Simulation summary

Task: estimate the r²SCAN result for Cr$_2$KSbO$_6$ (space group P6$_3$22).
Answer: magnetic moment 0.00 Bohr magnetons per atom

Q: What does r²SCAN+D4 give for SiHBr$_3$ (space group P2$_1$2$_1$2$_1$)?
A: The magnetic moment is 0.00 Bohr magnetons per atom.

Task: estimate the r²SCAN result for UO2 (space group Immm).
Answer: magnetic moment 0.00 Bohr magnetons per atom

Q: What does GGA-PBE give for potassium vanadium trifluoride (space group P6$_3$/mmc)?
A: The magnetic moment is 0.00 Bohr magnetons per atom.

Task: estimate the r²SCAN+rVV10 result for U$_3$BN (space group Cmcm).
Answer: magnetic moment 0.00 Bohr magnetons per atom

Task: estimate the r²SCAN result for Th2V2Fe15 (space group R-3m).
Answer: magnetic moment 1.69 Bohr magnetons per atom

Task: estimate the r²SCAN result for Ag2BaSiS4 (space group I-42m).
Answer: magnetic moment 0.00 Bohr magnetons per atom

Q: What does r²SCAN give for CuNiTh (space group P6$_3$/mmc)?
A: The magnetic moment is 0.00 Bohr magnetons per atom.

Q: What does HSE give for NaAlO$_4$C (space group P$\bar{6}$)?
A: The magnetic moment is 0.00 Bohr magnetons per atom.

Task: estimate the r²SCAN+U result for copper(II) metavanadate (space group P2$_1$/c).
Answer: magnetic moment 0.00 Bohr magnetons per atom

Q: What does r²SCAN give for Rb2PtH4 (space group P42/mnm)?
A: The magnetic moment is 0.00 Bohr magnetons per atom.

Q: What does r²SCAN+rVV10 give for Fe$_2$PbTe$_4$ (space group C2/m)?
A: The magnetic moment is 0.00 Bohr magnetons per atom.